Compound & Space group & Theory & Real part of the dielectric constant at a wavelength of 633 nm & Imaginary part of the relative permittivity at 633 nm \\
\hline
Ta2CoRh & P4/mmm, #123 & r²SCAN & -1.7 & 23 \\